Relaxed structures from a DFT study of a neutral Se atom on Ge's site in H-covered Ge(001)-2×1

They can include metastable forms and reference structures, such as a clean host or a free molecule. Learned potentials proposed many of the starting structures, and made any amorphous part.

A slab (Ge111H24Se), relaxed in r2SCAN+rVV10 with the first 32 atoms held:
136
Lattice="11.3144 0 0 0 11.3144 0 0 0 32.5" pbc="T T F"
H 3.415 0.586 6
H 9.072 0.586 6
H 5.071 2.242 6
H 10.728 2.242 6
H 0.586 3.415 6
H 6.244 3.415 6
H 2.242 5.071 6
H 7.899 5.071 6
H 3.415 6.244 6
H 9.072 6.244 6
H 5.071 7.899 6
H 10.728 7.899 6
H 0.586 9.072 6
H 6.244 9.072 6
H 2.242 10.728 6
H 7.899 10.728 6
Ge 4.243 1.414 7
Ge 9.9 1.414 7
Ge 1.414 4.243 7
Ge 7.072 4.243 7
Ge 4.243 7.072 7
Ge 9.9 7.072 7
Ge 1.414 9.9 7
Ge 7.072 9.9 7
Ge 0 0 8.414
Ge 5.657 0 8.414
Ge 2.829 2.829 8.414
Ge 8.486 2.829 8.414
Ge 0 5.657 8.414
Ge 5.657 5.657 8.414
Ge 2.829 8.486 8.414
Ge 8.486 8.486 8.414
Ge 1.414 1.414 9.818
Ge 7.072 1.414 9.824
Ge 4.243 4.243 9.824
Ge 9.899 4.243 9.819
Ge 1.414 7.072 9.824
Ge 7.072 7.072 9.818
Ge 4.243 9.899 9.819
Ge 9.9 9.9 9.824
Ge 2.829 0 11.226
Ge 8.486 0.001 11.237
Ge 0 2.829 11.226
Ge 5.657 2.828 11.237
Ge 2.828 5.657 11.237
Ge 8.485 5.658 11.227
Ge 0.001 8.486 11.237
Ge 5.658 8.485 11.227
Ge 4.238 1.409 12.644
Ge 9.905 1.42 12.645
Ge 1.409 4.238 12.644
Ge 7.074 4.247 12.644
Ge 4.248 7.074 12.644
Ge 9.896 7.069 12.644
Ge 1.42 9.905 12.645
Ge 7.069 9.896 12.644
Ge 0.007 0.007 14.058
Ge 2.821 2.821 14.056
Ge 8.492 2.837 14.056
Ge 5.66 5.66 14.059
Ge 11.306 5.65 14.056
Ge 2.837 8.492 14.056
Ge 8.483 8.483 14.058
Ge 5.65 11.306 14.056
Ge 7.072 1.414 15.445
Ge 1.414 7.072 15.445
Ge 1.414 1.414 15.491
Ge 4.238 4.238 15.455
Ge 9.899 4.244 15.491
Ge 7.073 7.073 15.482
Ge 4.244 9.898 15.491
Ge 9.904 9.904 15.456
Ge 8.486 0.009 16.857
Ge 5.656 2.82 16.855
Ge 11.311 2.827 16.912
Ge 2.82 5.656 16.855
Ge 8.482 5.663 16.908
Ge 0.009 8.486 16.857
Ge 5.663 8.482 16.908
Ge 2.827 11.311 16.912
Ge 4.268 1.422 18.3
Ge 9.877 1.4 18.307
Ge 7.047 4.221 18.287
Ge 1.422 4.268 18.3
Ge 4.221 7.047 18.287
Ge 9.919 7.101 18.291
Ge 1.4 9.878 18.307
Ge 7.101 9.919 18.291
Ge 5.689 0.006 19.714
Ge 2.85 2.85 19.696
Ge 8.452 2.82 19.714
Ge 5.62 5.621 19.698
Ge 0.006 5.689 19.714
Ge 2.82 8.453 19.714
Ge 8.535 8.535 19.712
Ge 11.274 11.274 19.714
Ge 1.409 1.409 21.019
Ge 7.074 7.074 20.993
Ge 9.869 4.27 21.073
Ge 4.269 9.869 21.073
Ge 7.093 1.394 21.188
Ge 4.233 4.232 21.196
Ge 1.393 7.093 21.188
Ge 9.908 9.908 21.249
Ge 11.306 2.827 22.391
Ge 8.49 5.77 22.449
Ge 5.77 8.49 22.449
Ge 2.827 11.306 22.391
Ge 5.625 2.766 22.613
Ge 2.767 5.624 22.614
Ge 11.307 8.455 22.689
Ge 8.455 11.307 22.689
Ge 7.177 4.241 23.839
Ge 4.241 7.177 23.839
Ge 9.97 1.498 23.948
Ge 1.498 9.97 23.948
Ge 4.161 1.303 23.965
Ge 1.303 4.161 23.965
Ge 9.744 7.123 24.069
Ge 7.123 9.745 24.069
Ge 0.525 0.526 25.216
Ge 2.293 2.292 25.206
Ge 9.03 3.39 25.224
H 4.565 4.566 25.24
Ge 10.764 5.188 25.195
Ge 3.389 9.03 25.224
Ge 5.188 10.764 25.195
Se 5.615 5.615 25.328
Ge 8.168 8.168 25.677
H 9.23 9.229 26.173
H 2.681 2.68 26.645
H 8.585 3.004 26.644
H 3.004 8.585 26.644
H 0.16 0.16 26.663
H 11.158 5.474 26.656
H 5.474 11.159 26.656

A slab (Ge111H24Se), relaxed in r2SCAN+rVV10 with the first 32 atoms held:
136
Lattice="11.3144 0 0 0 11.3144 0 0 0 32.5" pbc="T T F"
H 3.415 0.586 6
H 9.072 0.586 6
H 5.071 2.242 6
H 10.728 2.242 6
H 0.586 3.415 6
H 6.244 3.415 6
H 2.242 5.071 6
H 7.899 5.071 6
H 3.415 6.244 6
H 9.072 6.244 6
H 5.071 7.899 6
H 10.728 7.899 6
H 0.586 9.072 6
H 6.244 9.072 6
H 2.242 10.728 6
H 7.899 10.728 6
Ge 4.243 1.414 7
Ge 9.9 1.414 7
Ge 1.414 4.243 7
Ge 7.072 4.243 7
Ge 4.243 7.072 7
Ge 9.9 7.072 7
Ge 1.414 9.9 7
Ge 7.072 9.9 7
Ge 0 0 8.414
Ge 5.657 0 8.414
Ge 2.829 2.829 8.414
Ge 8.486 2.829 8.414
Ge 0 5.657 8.414
Ge 5.657 5.657 8.414
Ge 2.829 8.486 8.414
Ge 8.486 8.486 8.414
Ge 1.414 1.415 9.819
Ge 7.072 1.413 9.822
Ge 4.242 4.243 9.822
Ge 9.9 4.244 9.82
Ge 1.415 7.071 9.824
Ge 7.072 7.071 9.82
Ge 4.243 9.9 9.819
Ge 9.9 9.901 9.824
Ge 2.828 0 11.227
Ge 8.487 0.002 11.238
Ge 0.001 2.83 11.228
Ge 5.653 2.825 11.231
Ge 2.83 5.658 11.238
Ge 8.485 5.656 11.231
Ge 0.001 8.487 11.235
Ge 5.659 8.486 11.228
Ge 4.238 1.409 12.645
Ge 9.905 1.421 12.646
Ge 1.412 4.241 12.646
Ge 7.068 4.24 12.637
Ge 4.249 7.076 12.646
Ge 9.899 7.07 12.644
Ge 1.418 9.904 12.644
Ge 7.069 9.898 12.646
Ge 0.008 0.008 14.057
Ge 2.822 2.822 14.059
Ge 8.484 2.834 14.054
Ge 5.663 5.656 14.055
Ge 11.312 5.656 14.058
Ge 2.836 8.494 14.057
Ge 8.485 8.483 14.058
Ge 5.65 11.308 14.059
Ge 1.412 1.417 15.492
Ge 7.072 1.409 15.457
Ge 4.238 4.244 15.457
Ge 9.891 4.25 15.477
Ge 1.419 7.075 15.456
Ge 7.078 7.063 15.478
Ge 4.245 9.898 15.492
Ge 9.904 9.905 15.457
Ge 2.836 0.007 16.913
Ge 5.663 2.835 16.857
Ge 11.293 2.833 16.895
Ge 2.819 5.654 16.869
Ge 8.503 5.674 16.915
Ge 0.011 8.496 16.863
Ge 5.662 8.465 16.896
Ge 8.483 11.305 16.869
Ge 4.27 1.442 18.298
Ge 9.871 1.406 18.3
Ge 7.067 4.238 18.286
Ge 1.393 4.265 18.29
Ge 4.235 7.042 18.3
Ge 9.939 7.11 18.318
Ge 1.403 9.889 18.308
Ge 7.095 9.879 18.291
Ge 5.702 0.006 19.677
Ge 8.442 2.81 19.715
Ge 2.833 2.874 19.676
Ge 5.639 5.613 19.715
Ge 2.817 8.453 19.709
Ge 11.282 11.303 19.709
Ge 0.028 5.704 19.752
Ge 8.533 8.514 19.752
Ge 1.421 1.427 21.022
Ge 4.255 9.906 21.022
Ge 9.887 4.239 21.077
Ge 7.068 7.058 21.076
Ge 7.028 1.425 21.168
Ge 4.252 4.199 21.166
Ge 1.459 7.08 21.242
Ge 9.909 9.945 21.242
Ge 0.056 2.878 22.417
Ge 5.707 8.542 22.416
Ge 2.818 11.304 22.379
Ge 8.582 5.753 22.499
Ge 5.654 2.827 22.613
Ge 8.499 0.112 22.657
Ge 2.941 5.669 22.656
Ge 0.047 8.533 22.663
Ge 4.165 1.336 23.879
Ge 1.447 4.202 23.946
Ge 7.031 9.933 23.945
Ge 10.022 1.59 23.989
Ge 9.921 7.092 24.049
Ge 4.419 7.192 23.987
Ge 1.518 10.003 23.969
Se 7.296 4.467 24.258
Ge 0.565 0.574 25.223
Ge 2.354 2.306 25.199
Ge 3.404 9.049 25.222
Ge 5.135 10.839 25.199
Ge 11.034 5.282 25.276
Ge 8.111 8.204 25.275
Ge 9.352 3.51 25.383
Ge 6.339 6.522 25.382
H 2.764 2.686 26.634
H 5.515 11.248 26.633
H 0.19 0.201 26.669
H 0.143 5.702 26.693
H 8.531 8.628 26.692
H 3.032 8.674 26.668
H 8.813 3.176 26.784
H 6.004 5.987 26.785

A slab (Ge111H24Se), relaxed in r2SCAN+rVV10 with the first 32 atoms held:
136
Lattice="11.3144 0 0 0 11.3144 0 0 0 32.5" pbc="T T F"
H 3.415 0.586 6
H 9.072 0.586 6
H 5.071 2.242 6
H 10.728 2.242 6
H 0.586 3.415 6
H 6.244 3.415 6
H 2.242 5.071 6
H 7.899 5.071 6
H 3.415 6.244 6
H 9.072 6.244 6
H 5.071 7.899 6
H 10.728 7.899 6
H 0.586 9.072 6
H 6.244 9.072 6
H 2.242 10.728 6
H 7.899 10.728 6
Ge 4.243 1.414 7
Ge 9.9 1.414 7
Ge 1.414 4.243 7
Ge 7.072 4.243 7
Ge 4.243 7.072 7
Ge 9.9 7.072 7
Ge 1.414 9.9 7
Ge 7.072 9.9 7
Ge 0 0 8.414
Ge 5.657 0 8.414
Ge 2.829 2.829 8.414
Ge 8.486 2.829 8.414
Ge 0 5.657 8.414
Ge 5.657 5.657 8.414
Ge 2.829 8.486 8.414
Ge 8.486 8.486 8.414
Ge 1.415 1.414 9.819
Ge 7.073 1.413 9.823
Ge 4.241 4.244 9.822
Ge 9.901 4.243 9.819
Ge 1.415 7.071 9.824
Ge 7.072 7.071 9.819
Ge 4.243 9.9 9.819
Ge 9.9 9.9 9.824
Ge 2.828 -0.001 11.228
Ge 8.486 0 11.239
Ge 0 2.828 11.228
Ge 5.657 2.829 11.23
Ge 2.829 5.657 11.239
Ge 8.487 5.658 11.228
Ge 0 8.486 11.235
Ge 5.657 8.486 11.228
Ge 4.242 1.413 12.639
Ge 9.905 1.418 12.647
Ge 1.41 4.238 12.647
Ge 7.073 4.244 12.638
Ge 4.248 7.076 12.647
Ge 9.898 7.069 12.644
Ge 1.417 9.902 12.645
Ge 7.068 9.896 12.647
Ge 0.007 0.005 14.06
Ge 2.825 2.819 14.056
Ge 8.49 2.838 14.055
Ge 5.667 5.661 14.055
Ge 11.309 5.652 14.059
Ge 2.834 8.492 14.06
Ge 8.482 8.48 14.059
Ge 5.649 11.311 14.055
Ge 1.418 1.411 15.49
Ge 7.074 1.412 15.45
Ge 4.242 4.244 15.45
Ge 9.897 4.246 15.488
Ge 1.416 7.071 15.457
Ge 7.075 7.068 15.489
Ge 4.241 9.903 15.488
Ge 9.901 9.9 15.457
Ge 8.486 0.001 16.864
Ge -0.001 2.829 16.902
Ge 5.658 2.828 16.851
Ge 2.831 5.655 16.864
Ge 8.495 5.665 16.919
Ge 0.001 8.486 16.865
Ge 5.658 8.486 16.902
Ge 2.822 11.306 16.919
Ge 4.263 1.433 18.288
Ge 9.89 1.391 18.298
Ge 7.054 4.224 18.288
Ge 1.424 4.266 18.296
Ge 4.221 7.061 18.296
Ge 9.928 7.098 18.319
Ge 1.389 9.873 18.319
Ge 7.096 9.91 18.297
Ge 5.668 0.009 19.698
Ge 2.838 2.839 19.696
Ge 8.475 2.818 19.699
Ge 5.648 5.647 19.697
Ge 0.039 5.688 19.734
Ge 2.798 8.446 19.733
Ge 8.518 8.523 19.734
Ge 11.276 11.283 19.734
Ge 1.412 1.409 21.055
Ge 7.129 1.356 21.135
Ge 9.903 4.248 21.057
Ge 4.184 4.3 21.13
Ge 7.079 7.072 21.057
Ge 4.239 9.895 21.055
Ge 1.426 7.061 21.253
Ge 9.891 9.91 21.253
Ge 0.001 2.829 22.425
Ge 8.503 5.671 22.439
Ge 5.66 8.485 22.424
Ge 2.812 11.295 22.433
Ge 8.467 0.022 22.71
Se 5.657 2.828 22.749
Ge 2.852 5.637 22.708
Ge 0.001 8.486 22.702
Ge 9.97 1.521 23.992
Ge 1.351 4.139 23.989
Ge 9.832 7.001 23.994
Ge 4.351 7.138 23.991
Ge 6.97 9.833 23.99
Ge 1.486 9.97 23.993
Ge 4.063 1.229 24.101
Ge 7.256 4.422 24.111
Ge 0.481 0.502 25.257
Ge 2.225 2.267 25.307
Ge 9.1 3.393 25.315
Ge 10.843 5.157 25.258
Ge 6.223 6.267 25.313
Ge 7.987 8.009 25.258
Ge 3.332 8.963 25.256
Ge 5.097 10.705 25.31
H 0.08 0.094 26.686
H 2.601 2.665 26.744
H 11.249 5.568 26.685
H 8.396 8.415 26.686
H 2.923 8.561 26.685
H 5.494 11.082 26.746
H 8.73 2.993 26.753
H 5.823 5.896 26.751

A slab (Ge111H24Se), relaxed in r2SCAN+rVV10 with the first 32 atoms held:
136
Lattice="11.3144 0 0 0 11.3144 0 0 0 32.5" pbc="T T F"
H 3.415 0.586 6
H 9.072 0.586 6
H 5.071 2.242 6
H 10.728 2.242 6
H 0.586 3.415 6
H 6.244 3.415 6
H 2.242 5.071 6
H 7.899 5.071 6
H 3.415 6.244 6
H 9.072 6.244 6
H 5.071 7.899 6
H 10.728 7.899 6
H 0.586 9.072 6
H 6.244 9.072 6
H 2.242 10.728 6
H 7.899 10.728 6
Ge 4.243 1.414 7
Ge 9.9 1.414 7
Ge 1.414 4.243 7
Ge 7.072 4.243 7
Ge 4.243 7.072 7
Ge 9.9 7.072 7
Ge 1.414 9.9 7
Ge 7.072 9.9 7
Ge 0 0 8.414
Ge 5.657 0 8.414
Ge 2.829 2.829 8.414
Ge 8.486 2.829 8.414
Ge 0 5.657 8.414
Ge 5.657 5.657 8.414
Ge 2.829 8.486 8.414
Ge 8.486 8.486 8.414
Ge 1.414 1.415 9.818
Ge 7.072 1.414 9.823
Ge 4.242 4.243 9.823
Ge 9.899 4.244 9.819
Ge 1.415 7.072 9.824
Ge 7.072 7.071 9.819
Ge 4.243 9.9 9.818
Ge 9.9 9.901 9.824
Ge 8.487 0.003 11.237
Ge 0.001 2.831 11.227
Ge 5.654 2.826 11.234
Ge 2.831 5.658 11.237
Ge 8.485 5.656 11.231
Ge 0.001 8.486 11.236
Ge 5.659 8.486 11.227
Ge 2.827 11.313 11.225
Ge 4.236 1.408 12.643
Ge 9.905 1.422 12.646
Ge 1.412 4.241 12.643
Ge 7.07 4.241 12.643
Ge 4.251 7.077 12.646
Ge 9.898 7.07 12.645
Ge 1.419 9.905 12.645
Ge 7.07 9.897 12.643
Ge 0.006 0.008 14.057
Ge 2.82 2.821 14.055
Ge 8.489 2.836 14.058
Ge -0.001 5.655 14.057
Ge 5.664 5.66 14.058
Ge 2.836 8.492 14.057
Ge 8.484 8.485 14.057
Ge 5.649 11.306 14.055
Ge 1.41 1.418 15.49
Ge 7.072 1.405 15.451
Ge 4.234 4.243 15.451
Ge 9.895 4.254 15.482
Ge 1.418 7.076 15.457
Ge 7.083 7.067 15.482
Ge 4.247 9.896 15.49
Ge 9.905 9.904 15.457
Ge 5.668 2.839 16.844
Ge 2.829 0 16.904
Ge 11.292 2.831 16.901
Ge 2.817 5.649 16.866
Ge 8.515 5.686 16.921
Ge 0.009 8.495 16.865
Ge 5.66 8.463 16.901
Ge 8.477 11.303 16.866
Ge 4.271 1.442 18.272
Ge 9.86 1.401 18.299
Ge 7.069 4.241 18.271
Ge 1.378 4.283 18.298
Ge 4.23 7.032 18.299
Ge 9.948 7.119 18.338
Ge 1.402 9.888 18.306
Ge 7.112 9.864 18.298
Ge 2.803 2.838 19.648
Ge 5.667 11.289 19.648
Ge 8.473 2.862 19.712
Ge 5.691 5.644 19.712
Ge 2.807 8.437 19.701
Ge 11.266 11.293 19.701
Ge 0.014 5.698 19.785
Ge 8.527 8.5 19.785
Ge 1.374 1.437 21.017
Ge 4.266 9.86 21.017
Ge 7.112 1.33 21.075
Ge 4.159 4.284 21.075
Ge 9.842 4.301 21.145
Ge 7.129 7.013 21.145
Ge 1.465 7.081 21.257
Ge 9.91 9.95 21.257
Ge 2.771 11.257 22.301
Ge 0.034 2.902 22.421
Ge 5.73 8.52 22.42
Se 5.589 2.76 22.493
Ge 8.544 0.143 22.726
Ge 8.398 5.569 22.685
Ge 2.971 5.715 22.725
Ge 0.016 8.502 22.698
Ge 4.082 1.253 23.832
Ge 1.422 4.25 23.933
Ge 7.078 9.908 23.933
Ge 9.863 7.034 24.016
Ge 1.515 10.001 23.961
Ge 10.031 1.675 24.063
Ge 4.503 7.203 24.062
Ge 7.142 4.313 24.502
Ge 0.596 0.592 25.202
Ge 2.363 2.366 25.159
Ge 3.421 9.082 25.202
Ge 5.195 10.848 25.158
Ge 11.009 5.283 25.298
Ge 8.111 8.18 25.298
Ge 9.258 3.555 25.499
Ge 6.383 6.43 25.499
H 5.516 0.05 26.57
H 2.878 2.688 26.57
H 0.297 0.233 26.669
H 0.224 5.757 26.663
H 8.585 8.709 26.663
H 3.062 8.783 26.669
H 9.195 3.011 26.94
H 5.839 6.366 26.94

A slab (Ge111H24Se), relaxed in r2SCAN+rVV10 with the first 32 atoms held:
136
Lattice="11.3144 0 0 0 11.3144 0 0 0 32.5" pbc="T T F"
H 3.415 0.586 6
H 9.072 0.586 6
H 5.071 2.242 6
H 10.728 2.242 6
H 0.586 3.415 6
H 6.244 3.415 6
H 2.242 5.071 6
H 7.899 5.071 6
H 3.415 6.244 6
H 9.072 6.244 6
H 5.071 7.899 6
H 10.728 7.899 6
H 0.586 9.072 6
H 6.244 9.072 6
H 2.242 10.728 6
H 7.899 10.728 6
Ge 4.243 1.414 7
Ge 9.9 1.414 7
Ge 1.414 4.243 7
Ge 7.072 4.243 7
Ge 4.243 7.072 7
Ge 9.9 7.072 7
Ge 1.414 9.9 7
Ge 7.072 9.9 7
Ge 0 0 8.414
Ge 5.657 0 8.414
Ge 2.829 2.829 8.414
Ge 8.486 2.829 8.414
Ge 0 5.657 8.414
Ge 5.657 5.657 8.414
Ge 2.829 8.486 8.414
Ge 8.486 8.486 8.414
Ge 1.415 1.414 9.818
Ge 7.072 1.414 9.825
Ge 4.243 4.243 9.825
Ge 9.902 4.241 9.817
Ge 1.415 7.071 9.825
Ge 7.07 7.073 9.818
Ge 4.243 9.9 9.818
Ge 9.9 9.9 9.825
Ge 2.829 0 11.226
Ge 8.486 0 11.241
Ge 0.001 2.828 11.229
Ge 5.657 2.828 11.238
Ge 2.829 5.657 11.241
Ge 8.486 5.657 11.219
Ge 0.001 8.486 11.238
Ge 5.656 8.487 11.229
Ge 4.238 1.409 12.645
Ge 9.907 1.418 12.648
Ge 1.411 4.237 12.648
Ge 7.079 4.25 12.637
Ge 4.247 7.078 12.649
Ge 9.893 7.065 12.637
Ge 1.42 9.905 12.645
Ge 7.066 9.896 12.648
Ge 0.008 0.004 14.063
Ge 2.825 2.82 14.062
Ge 8.491 2.839 14.055
Ge 5.668 5.663 14.055
Ge 11.304 5.652 14.055
Ge 2.833 8.494 14.063
Ge 8.481 8.475 14.055
Ge 5.649 11.309 14.062
Ge 7.073 1.42 15.449
Ge 4.249 4.244 15.449
Ge 1.409 7.07 15.449
Ge 9.899 9.894 15.449
Ge 1.415 1.415 15.499
Ge 9.901 4.242 15.493
Ge 7.071 7.072 15.493
Ge 4.243 9.9 15.499
Ge 8.486 0 16.845
Ge 2.829 5.657 16.845
Ge 2.829 0 16.926
Ge 5.662 2.833 16.86
Ge 11.312 2.831 16.921
Ge 8.486 5.657 16.917
Ge 5.66 8.484 16.922
Ge 11.31 8.482 16.86
Ge 4.271 1.443 18.305
Ge 9.875 1.389 18.295
Ge 7.055 4.226 18.31
Ge 1.441 4.268 18.295
Ge 4.217 7.047 18.295
Ge 9.917 7.088 18.31
Ge 1.386 9.872 18.305
Ge 7.096 9.926 18.296
Ge 5.693 0.032 19.716
Ge 8.445 2.779 19.719
Ge 2.86 2.864 19.716
Ge 5.608 5.617 19.719
Ge 0.05 5.697 19.719
Ge 2.797 8.45 19.716
Ge 8.527 8.536 19.719
Ge 11.279 11.283 19.716
Ge 1.433 1.396 21.024
Ge 10.028 4.114 20.978
Ge 6.943 7.201 20.979
Ge 4.224 9.919 21.024
Ge 7.072 1.404 21.238
Ge 4.232 4.244 21.238
Ge 1.425 7.071 21.239
Ge 9.9 9.912 21.238
Ge 2.829 0 22.404
Ge 0.05 2.778 22.431
Se 8.485 5.66 22.38
Ge 5.606 8.536 22.433
Ge 8.486 0 22.7
Ge 5.634 2.806 22.683
Ge 2.828 5.658 22.7
Ge 0.023 8.51 22.683
Ge 4.143 1.316 23.989
Ge 9.996 1.482 23.986
Ge 1.347 4.147 23.985
Ge 7.105 4.28 24.016
Ge 9.865 7.039 24.017
Ge 4.309 7.168 23.987
Ge 6.975 9.834 23.986
Ge 1.513 10 23.988
Ge 9.035 3.363 25.22
Ge 10.781 5.109 25.22
Ge 6.189 6.208 25.222
Ge 7.935 7.955 25.222
Ge 0.54 0.534 25.264
Ge 2.295 2.289 25.263
Ge 3.361 9.027 25.264
Ge 5.116 10.782 25.264
H 0.151 0.142 26.699
H 2.686 2.678 26.699
H 8.621 2.992 26.655
H 11.153 5.521 26.655
H 5.818 5.794 26.657
H 8.348 8.326 26.658
H 2.969 8.638 26.7
H 5.506 11.174 26.7

A slab (Ge111H24Se), relaxed in r2SCAN+rVV10 with the first 32 atoms held:
136
Lattice="11.3144 0 0 0 11.3144 0 0 0 32.5" pbc="T T F"
H 3.415 0.586 6
H 9.072 0.586 6
H 5.071 2.242 6
H 10.728 2.242 6
H 0.586 3.415 6
H 6.244 3.415 6
H 2.242 5.071 6
H 7.899 5.071 6
H 3.415 6.244 6
H 9.072 6.244 6
H 5.071 7.899 6
H 10.728 7.899 6
H 0.586 9.072 6
H 6.244 9.072 6
H 2.242 10.728 6
H 7.899 10.728 6
Ge 4.243 1.414 7
Ge 9.9 1.414 7
Ge 1.414 4.243 7
Ge 7.072 4.243 7
Ge 4.243 7.072 7
Ge 9.9 7.072 7
Ge 1.414 9.9 7
Ge 7.072 9.9 7
Ge 0 0 8.414
Ge 5.657 0 8.414
Ge 2.829 2.829 8.414
Ge 8.486 2.829 8.414
Ge 0 5.657 8.414
Ge 5.657 5.657 8.414
Ge 2.829 8.486 8.414
Ge 8.486 8.486 8.414
Ge 1.414 1.414 9.818
Ge 7.071 1.415 9.825
Ge 4.243 4.243 9.825
Ge 9.9 4.244 9.818
Ge 1.414 7.071 9.824
Ge 7.072 7.071 9.818
Ge 4.243 9.9 9.818
Ge 9.9 9.9 9.824
Ge 2.828 -0.001 11.226
Ge 8.485 0 11.238
Ge -0.001 2.829 11.224
Ge 5.657 2.829 11.239
Ge 2.829 5.657 11.238
Ge 8.487 5.658 11.228
Ge 0.001 8.486 11.238
Ge 5.658 8.485 11.224
Ge 4.236 1.408 12.643
Ge 9.905 1.421 12.643
Ge 1.409 4.236 12.643
Ge 7.077 4.249 12.646
Ge 4.249 7.076 12.643
Ge 9.897 7.069 12.646
Ge 1.419 9.905 12.646
Ge 7.065 9.895 12.643
Ge 0.007 0.011 14.056
Ge 2.819 2.819 14.056
Ge 8.494 2.836 14.058
Ge 11.31 5.649 14.057
Ge 5.664 5.666 14.058
Ge 2.84 8.493 14.056
Ge 8.478 8.481 14.057
Ge 5.647 11.304 14.056
Ge 7.066 1.414 15.444
Ge 4.242 4.238 15.444
Ge 1.423 7.068 15.446
Ge 9.896 9.909 15.446
Ge 1.414 1.413 15.496
Ge 9.904 4.242 15.493
Ge 7.071 7.076 15.493
Ge 4.241 9.9 15.496
Ge 0.007 8.493 16.832
Ge 2.829 0 16.92
Ge 8.478 0.007 16.854
Ge 0.003 2.831 16.92
Ge 5.647 2.819 16.85
Ge 2.836 5.649 16.854
Ge 8.481 5.653 16.91
Ge 5.659 8.489 16.92
Ge 4.263 1.434 18.311
Ge 9.867 1.402 18.3
Ge 7.041 4.212 18.287
Ge 1.457 4.251 18.307
Ge 4.23 7.039 18.3
Ge 9.93 7.102 18.267
Ge 1.387 9.873 18.293
Ge 7.079 9.943 18.307
Ge 5.69 0.054 19.746
Ge 8.408 2.781 19.724
Ge 2.883 2.862 19.746
Ge 5.61 5.579 19.724
Ge 0.063 5.729 19.68
Ge 2.801 8.444 19.695
Ge 8.557 8.549 19.68
Ge 11.273 11.287 19.695
Ge 9.952 4.225 20.941
Ge 7.054 7.123 20.941
Ge 1.395 1.41 21.016
Ge 4.239 9.881 21.016
Ge 1.443 7.063 21.22
Ge 9.891 9.928 21.22
Ge 7.03 1.454 21.295
Ge 4.282 4.201 21.295
Ge 11.292 2.821 22.415
Se 8.411 5.583 22.357
Ge 5.649 8.463 22.415
Ge 2.774 11.259 22.383
Ge 11.303 8.474 22.616
Ge 8.466 0.005 22.684
Ge 2.833 5.637 22.684
Ge 5.718 2.889 22.854
Ge 4.122 1.293 23.892
Ge 9.798 6.97 23.89
Ge 9.922 1.526 23.975
Ge 1.322 4.145 23.97
Ge 4.355 7.094 23.975
Ge 6.973 9.808 23.97
Ge 1.455 9.94 23.968
Ge 10.704 5.077 25.149
Ge 7.905 7.876 25.149
Ge 0.481 0.52 25.189
Ge 2.281 2.246 25.196
Ge 6.439 3.61 25.194
Ge 3.348 8.967 25.189
Ge 5.074 10.767 25.196
Ge 8.927 3.329 25.331
Ge 6.157 6.098 25.331
H 11.058 5.658 26.532
H 8.487 8.229 26.532
H 0.101 0.141 26.631
H 2.661 2.616 26.638
H 2.969 8.587 26.631
H 5.445 11.147 26.638
H 9.181 2.843 26.78
H 5.672 6.352 26.78
